TaN (space group P63/mmc), (10-10) surface, 10.2 Å film / AM05 / density of states N(E) averaged over approximately EF ± 0.2 eV: 0.417 states/eV per atom